Ca2YAl9 intermetallic (R-3m, rhombohedral) by r²SCAN -> interband ε2 (3 eV) 18, interband ε2 (5 eV) 4.3